Calculated properties

r2SCAN+rVV10 gives HfO2(-111) in the monoclinic phase, hydroxylated, with 2.3 atop and 2.3 bridge-site OH per nm² and 3.1 OH per nm² exchanged for Cl (cell area 1.31 nm²) (remark: from a provisional projection) a Cl-Hf ICOHP (avg.), added Cl attached to 2 Hf of -2.80 eV and an average Cl–Hf ICOBI of added Cl atoms coordinated to 2 Hf of 0.43.